With r²SCAN+rVV10, we obtain for AsGaO5Si in P1 a formation energy of -2.18 eV atom⁻¹.